Calculated properties

1. Si-P bond breaking in the cluster SiH2(OH)-PH2, modelling phosphorus-doped silicon, by NH2O⁻ in aqueous solution, 3 additional explicit water molecules, 1 M etchant, associative mechanism: DLPNO-CCSD(T)/CBS//B3LYP-D4 plus ωB97M-V/SMD solvation (remark: this method missed its lab check) activation free energy at 25 °C (largest rise from the reactants or any earlier minimum) 37.8 kJ mol⁻¹, log10 of the Eyring rate constant per bond (s⁻¹) at 25 °C and 1 M etchant 6.2
2. the aqueous cleavage of the Si-O bond of SiF3-OSi(OH)3 (a cluster model of SiO2) by H3PO4, 1 further explicit water, etchant at 1 mol/L, associative path: ωB97M-V/SMD//B3LYP-D4 (remark: this method missed its lab check) activation free energy at 25 °C (largest rise from the reactants or any earlier minimum) 45.9 kJ mol⁻¹, log10 of the Eyring rate constant per bond (s⁻¹) at 25 °C and 1 M etchant 4.7, log k2 (Eyring, per bond, k2 in M⁻¹ s⁻¹, 25 °C, infinite dilution) 4.7
3. aqueous oxidation of the Si-Si bond of Si(OH)3-SiH2CH3 (a cluster model of carbon-doped silicon) by HO2⁻, with 3 extra water molecules treated explicitly, 1 mol L⁻¹ etchant, oxidation via a multistep mechanism: PBE0-D3(BJ)/SMD//B3LYP-D4 (remark: this method missed its lab check) activation free energy at 25 °C (largest rise from the reactants or any earlier minimum) 47.3 kJ mol⁻¹, log10 of the Eyring rate constant per bond (s⁻¹) at 25 °C and 1 M etchant 4.5
4. Ge-Si bond oxidation by H2O2 + HF in water (SiGe, cluster model Ge(SiH3)3-SiH3), cluster + 3 explicit waters, 1 mol dm⁻³ etchant as a preassociated complex, competing non-lowest path, single-step oxidation: ωB97M-V/SMD//B3LYP-D4 (remark: this method missed its lab check; ωB97M-V's barriers for Ge and SiGe are far above those from measured etch rates) activation free energy at 25 °C (largest rise from the reactants or any earlier minimum) 124.3 kJ mol⁻¹
5. the aqueous cleavage of the Si-H bond of Si(SiH3)3-H (a cluster model of silicon) by F⁻, 2 further explicit waters, etchant at 1 mol/L, associative path: ωB97M-V/C-PCM//B3LYP-D4 (remark: this method missed its lab check) activation free energy at 25 °C (largest rise from the reactants or any earlier minimum) 109.5 kJ mol⁻¹, log10 of the Eyring rate constant per bond (s⁻¹) at 25 °C and 1 M etchant -6.4
6. H3PO4-mediated Ti–O bond scission in the TiO2 model cluster Ti(OH)F2-OTi(OH)3 in water, 1 M etchant, 3 more waters treated explicitly, bond from the metal to the incoming group forms first: PBE0-D3(BJ)/SMD//B3LYP-D4 (remark: this method missed its lab check; the metal has fewer neighbors than in many solids, so may react far more easily than its film; the metal may hold too few waters; ωB97M-V's barriers on metals are below measured ones; forms with a further bridge, which can be much lower, were left out) activation free energy at 25 °C (largest rise from the reactants or any earlier minimum) 52.2 kJ mol⁻¹, log10 of the Eyring rate constant per bond (s⁻¹) at 25 °C and 1 M etchant 3.7
7. Si–N bond rupture upon H3PO4 attack on the silicon nitride model compound Si(NH2)3-NH2 in aqueous media, without additional explicit water molecules, etchant 1 mol L⁻¹, associative route other than the lowest path found: PBE0-D3(BJ)/SMD//B3LYP-D4 (remark: this method missed its lab check; ωB97M-V's Si-N barriers are far below those from measured etch rates) activation free energy at 25 °C (largest rise from the reactants or any earlier minimum) 38.1 kJ mol⁻¹
8. aqueous Si-N acid hydrolysis of Si(NH2)2(OH)-NHSiH3 (SiN cluster model) with H3O⁺, 4 additional explicit water molecules, 1 M etchant, associative pathway, not the lowest path found: LC-ωPBE-D3(BJ)/SMD//B3LYP-D4 (remark: this method missed its lab check; ωB97M-V's Si-N barriers are far below those from measured etch rates) activation free energy at 25 °C (largest rise from the reactants or any earlier minimum) 67.2 kJ mol⁻¹
9. aqueous-phase hydrolytic cleavage of the Si–F bond of Si(OH)3-F with H3O⁺ as the acid, 6 additional explicit water molecules, 1 M etchant, associative mechanism: PBE0-D3(BJ)/SMD//B3LYP-D4 (remark: this method missed its lab check; probably too high, as the hydronium must stay beside the bond) activation free energy at 25 °C (largest rise from the reactants or any earlier minimum) 72.6 kJ mol⁻¹, log10 of the Eyring rate constant per bond (s⁻¹) at 25 °C and 1 M etchant 0.1
10. Hf–N bond breaking by OH⁻(aq) in the HfF3-NH2 cluster model of an oxidized Hf nitride surface, explicit solvation by 3 extra waters, 1 molar etchant, hydrolytic mechanism: LC-ωPBE-D3(BJ)/SMD//B3LYP-D4 (remark: this method missed its lab check; the metal has fewer neighbors than in many solids, so may react far more easily than its film; the metal may hold too few waters; ωB97M-V's barriers on metals are below measured ones) activation free energy at 25 °C (largest rise from the reactants or any earlier minimum) 56.3 kJ mol⁻¹, log10 of the Eyring rate constant per bond (s⁻¹) at 25 °C and 1 M etchant 2.9
11. HCl-mediated Ga–O bond scission in the Ga2O3 model cluster GaF2(H2O)-OGa(OH)2(H2O) in water, 3 more waters included explicitly, 1 mol dm⁻³ etchant with its components already associated, metal first takes up the new ligand: PBE0-D3(BJ)/SMD//B3LYP-D4 (remark: this method missed its lab check; the metal has fewer neighbors than in many solids, so may react far more easily than its film; the metal may hold too few waters; ωB97M-V's barriers on metals are below measured ones; forms with a further bridge, which can be much lower, were left out) activation free energy at 25 °C (largest rise from the reactants or any earlier minimum) 29.5 kJ mol⁻¹, log10 of the per-bond transition state theory rate in s⁻¹ at 25 °C with 1 M preformed etchant complex 7.6
12. the aqueous cleavage of the Si-O bond of SiF3-OSiH3 (a cluster model of SiO2) by F⁻, 1 further explicit water, etchant at 1 mol/L, associative path: r²SCAN-D4/SMD//B3LYP-D4 (remark: this method missed its lab check; with so few waters the barrier may be far off) largest free energy barrier at 25 °C measured from the reactants or any preceding on- or off-pathway minimum 67.0 kJ mol⁻¹, log10 of the Eyring rate constant per bond (s⁻¹) at 25 °C and 1 M etchant 1.0
13. Si-O hydrolysis step in acidic wet etching of SiO2 (modeled by the Si(OSiH3)F2-OSiH3 cluster) with aqueous H3O⁺, 2 additional explicit water molecules, 1 M etchant, associative mechanism: ωB97M-V/SMD//B3LYP-D4 (remark: this method missed its lab check; a lower path may exist; probably too high, as the hydronium must stay beside the bond) activation free energy at 25 °C (largest rise from the reactants or any earlier minimum) 83.7 kJ mol⁻¹, log10 of the Eyring rate constant per bond (s⁻¹) at 25 °C and 1 M etchant -1.9, log k2 (Eyring, per bond, k2 in M⁻¹ s⁻¹, 25 °C, infinite dilution) -1.9
14. aqueous cleavage of the Si-Ge bond of Si(OH)-Ge at a corner of a ten-atom cage cut from silicon and capped with H, as on a (111) face, with Si elsewhere (a cluster model of SiGe) by water, 3 additional explicit water molecules, pure water, direct pathway without an adduct: ωB97M-V/SMD//B3LYP-D4 (remark: this method missed its lab check; ωB97M-V's barriers for Ge and SiGe are far above those from measured etch rates) activation free energy at 25 °C (largest rise from the reactants or any earlier minimum) 75.1 kJ mol⁻¹, log10 of the per-bond transition state theory rate in s⁻¹ at 25 °C in pure H2O -0.4
15. aqueous cleavage of the Si-C bond of Si(OH)-CH2 at a corner of the cage Si4(CH2)6, whose other corners bear H (a cluster model of SiC) by water, 3 additional explicit waters, pure water, dissociative mechanism: ωB97M-V/SMD//B3LYP-D4 (remark: this method missed its lab check) activation free energy at 25 °C (largest rise from the reactants or any earlier minimum) 208.5 kJ mol⁻¹, log10 of the per-bond transition state theory rate in s⁻¹ at 25 °C in pure H2O -23.7
16. Si–N bond scission by aqueous HF/HCl in the SiN_x model cluster Si(NH2)(OH)2-N(SiH3)2, microsolvated by 3 additional H2O, c(preassociated etchant) = 1 mol/L, associative path: ωB97M-V/SMD//B3LYP-D4 (remark: this method missed its lab check; probably overstates the barrier, as another protonated group would leave first; ωB97M-V's Si-N barriers are far below those from measured etch rates) activation free energy at 25 °C (largest rise from the reactants or any earlier minimum) 23.2 kJ mol⁻¹, log10 of the per-bond transition state theory rate in s⁻¹ at 25 °C with 1 M preformed etchant complex 8.7